Q: What does r2SCAN+rVV10 give for acetone adsorbed on bare TiN(100) (coverage 0.86 per nm², intact)?
A: The shortest bond from adsorbate C to surface Ti is 2.26 Å, the shortest bond from adsorbate O to surface Ti is 1.83 Å, the largest change in C-O bond length on adsorption is 0.235 Å, the largest change in C-C bond length on adsorption is 0.012 Å and the largest change in C-H bond length on adsorption is 0.010 Å.